C10H4Cl8N2Zn (P42nm) was studied in HSE06, where its calculated band-gap energy equals 4.4 eV. Within HSE06, Zn₂InSbO₆ (#15) is found to have a calculated band-gap energy of 2.9 eV.